DFT (LDA) predicts that Mg2S3O (No. 4) (remark: doubtful: it includes the strain energy of another functional's geometry) has an energy of mixing ΔE_mix (reference states: MgO2 and MgS2, both in space group Pa-3) of 41.06 meV/atom.
DFT (LDA) gives Mg4S3O5 (R3) (remark: doubtful: it includes the strain energy of another functional's geometry) an energy of mixing ΔE_mix (reference states: MgO2 and MgS2, both in space group Pa-3) of 30.72 meV/atom.